First-principles data

zinc-blende GeSi, C-for-Si substitution (C_Si), ordered approximant, 1×10²⁶ neutral defects/m³ by PBEsol (partly with r²SCAN force constants) + T-matrix and Boltzmann transport (remark: the same calculation in r2SCAN missed its lab check; the real, disordered material conducts heat much less well) -> lattice thermal conductivity at 300 K (with only the defect's mass change) 104 W/(m K), lattice thermal conductivity at 300 K (with only the defect's force-constant change) 79.3 W/(m K)
β-SiC, Sr-for-C substitution (Sr_C), defect charge +4, carrier-phonon scattering not included by PBEsol (partly with r²SCAN force constants) + T-matrix and Boltzmann transport (remark: the same calculation in r2SCAN missed its lab check on dopants that give free carriers; the defect's scattering is probably a little low; rough, as it's largely extrapolated to long waves; from a small supercell, whose images affect the defect strongly; rough, as an atom is too loosely held to be harmonic) -> lattice thermal conductivity at 300 K (1e21 defects/cm³) 36.8 W/(m K)
wurtzite BeO in P63mc, H on O's site, charge -1, H relaxed off the site, like an interstitial beside a vacancy, no free-carrier scattering, 1e20 defects/cm³, averaged over directions by r²SCAN + T-matrix and Boltzmann transport (remark: this method missed its lab check on dopants that give free carriers) -> lattice thermal conductivity at 300 K (with only the defect's mass change) 283 W/(m K)
beta-Si₃N₄ in P6₃/m, P-for-N substitution (P_N), neutral phosphorus relaxed away from the 6h nitrogen position, 1×10²⁰ defects per cm³, mean over crystal directions by PBEsol (partly with r²SCAN force constants) + T-matrix and Boltzmann transport (remark: the same calculation in r2SCAN missed its lab check; may not be converged in the phonon mesh; this method makes the pure crystal's conductivity far too high) -> lattice thermal conductivity at 300 K (free paths limited by boundaries to 20 nm) 17.4 W/(m K), lattice thermal conductivity at 300 K (free paths limited by boundaries to 100 nm) 33.4 W/(m K), lattice thermal conductivity at 300 K (free paths limited by boundaries to 1000 nm) 57.4 W/(m K)
c-BAs, N-for-As substitution (N_As), defect charge -1, spin moment 1 μB, off-site N configuration, n_def = 1×10²⁰ cm⁻³, scattering by free carriers excluded by PBEsol (partly with r²SCAN force constants) + T-matrix and Boltzmann transport (remark: the same calculation in r2SCAN missed its lab check on dopants that give free carriers; leaves out scattering by the defect's spin or reorientation; from a small supercell, whose images affect the defect strongly) -> lattice thermal conductivity at 300 K (with only the defect's mass change) 225 W/(m K), lattice thermal conductivity at 300 K (with only the defect's force-constant change) 140 W/(m K)
ZnO, Er-for-Zn substitution (Er_Zn), charge state +1, free-carrier scattering neglected, defect concentration 1 × 10²⁰ cm⁻³, directionally averaged by PBEsol (partly with r²SCAN force constants) + T-matrix and Boltzmann transport (remark: the same calculation in r2SCAN missed its lab check on dopants that give free carriers; the defect's scattering is probably a little low) -> lattice thermal conductivity at 300 K (free paths limited by boundaries to 20 nm) 8.69 W/(m K), lattice thermal conductivity at 300 K (free paths limited by boundaries to 100 nm) 14.7 W/(m K), lattice thermal conductivity at 300 K (free paths limited by boundaries to 1000 nm) 20.5 W/(m K)
beta-Ga2O3 in C2/m, P on Ga's site, tetrahedral Ga site, charge +2, no free-carrier scattering, averaged over directions by PBEsol (partly with r²SCAN force constants) + T-matrix and Boltzmann transport (remark: the same calculation in r2SCAN missed its lab check on dopants that give free carriers; the defect's scattering is probably a little low) -> lattice thermal conductivity at 300 K (1e17 defects/cm³) 17.0 W/(m K), lattice thermal conductivity at 300 K (1e18 defects/cm³) 16.9 W/(m K), lattice thermal conductivity at 300 K (1e19 defects/cm³) 16.6 W/(m K), lattice thermal conductivity at 300 K (1e20 defects/cm³) 14.4 W/(m K), lattice thermal conductivity at 300 K (1e21 defects/cm³) 8.53 W/(m K)
zinc-blende InAs in F-43m, Ge on As's site, charge -1, no free-carrier scattering, 1e20 defects/cm³ by r²SCAN + T-matrix and Boltzmann transport (remark: this method missed its lab check on dopants that give free carriers; the change in the bonds probably reaches beyond the atoms calculated; the host's gap nearly or wholly closes in this functional) -> lattice thermal conductivity at 300 K (with only the defect's mass change) 24.2 W/(m K)
bixbyite In2O3 in Ia-3, H on O's site, charge +1, no free-carrier scattering, 1e20 defects/cm³ by HSE06 (partly with r²SCAN force constants) + T-matrix and Boltzmann transport (remark: the same calculation in r2SCAN missed its lab check on dopants that give free carriers; the defect's scattering is probably a little low; rough, as an atom is too loosely held to be harmonic) -> lattice thermal conductivity at 300 K (with only the defect's force-constant change) 9.59 W/(m K)
wurtzite GaN in P63mc, Sb on Ga's site, neutral, 1e20 defects/cm³, averaged over directions by HSE06 (partly with r²SCAN force constants) + T-matrix and Boltzmann transport (remark: the same calculation in r2SCAN missed its lab check) -> lattice thermal conductivity at 300 K (free paths limited by boundaries to 20 nm) 15.8 W/(m K), lattice thermal conductivity at 300 K (free paths limited by boundaries to 100 nm) 31.8 W/(m K), lattice thermal conductivity at 300 K (free paths limited by boundaries to 1000 nm) 51.8 W/(m K)
AlAs, O-for-As substitution (O_As), 1E20 defects/cm3 of charge +1, O relaxes away from the ideal site, phonon scattering by carriers not included by PBEsol (partly with r²SCAN force constants) + T-matrix and Boltzmann transport (remark: the same calculation in r2SCAN missed its lab check on dopants that give free carriers; the defect's scattering is probably a little low) -> lattice thermal conductivity at 300 K (with only the defect's force-constant change) 26.4 W/(m K)
rutile SnO₂, V_Sn, q = -4, defect density 1×10²⁰ cm⁻³, without phonon-carrier scattering by HSE06 (partly with r²SCAN force constants) + T-matrix and Boltzmann transport (remark: the same calculation in r2SCAN missed its lab check on dopants that give free carriers; the defect's scattering is probably a little low; the change in the bonds probably reaches beyond the atoms calculated; a lower structure may have been missed; this charge state may not be the stable one) -> lattice thermal conductivity at 300 K (perpendicular to c) 22.0 W/(m K), lattice thermal conductivity at 300 K (along c) 30.5 W/(m K)
InP, Cl-for-P substitution (Cl_P), q = +2, defect density 1×10²⁰ cm⁻³, without phonon-carrier scattering by r²SCAN + T-matrix and Boltzmann transport (remark: this method missed its lab check on dopants that give free carriers; the defect's scattering is probably a little low) -> lattice thermal conductivity at 300 K (with only the defect's force-constant change) 20.4 W/(m K)
monoclinic HfO₂, P-for-Hf substitution (P_Hf), charge -1, P relaxed off the site, no free-carrier scattering, 1e20 defects/cm³, axes a < b < c by r²SCAN + T-matrix and Boltzmann transport (remark: this method missed its lab check on dopants that give free carriers; the defect's scattering is probably a little low; the host's anharmonic force constants fit less well than usual) -> lattice thermal conductivity at 300 K (along a) 11.1 W/(m K), lattice thermal conductivity at 300 K (along b) 12.2 W/(m K), lattice thermal conductivity at 300 K (perpendicular to a and b) 9.47 W/(m K)
MgO, Pt-for-Mg substitution (Pt_Mg), q = +2, defect density 1×10²⁰ cm⁻³, without phonon-carrier scattering by PBEsol (partly with r²SCAN force constants) + T-matrix and Boltzmann transport (remark: the same calculation in r2SCAN missed its lab check on dopants that give free carriers) -> lattice thermal conductivity at 300 K (with only the defect's mass change) 41.9 W/(m K)
AlN, Ge-for-Al substitution (Ge_Al), charge state +1, free-carrier scattering neglected, defect concentration 1 × 10²⁰ cm⁻³, directionally averaged by PBEsol (partly with r²SCAN force constants) + T-matrix and Boltzmann transport (remark: the same calculation in r2SCAN missed its lab check on dopants that give free carriers; the defect's scattering is probably a little low) -> lattice thermal conductivity at 300 K (free paths limited by boundaries to 20 nm) 29.9 W/(m K), lattice thermal conductivity at 300 K (free paths limited by boundaries to 100 nm) 65.0 W/(m K), lattice thermal conductivity at 300 K (free paths limited by boundaries to 1000 nm) 113 W/(m K)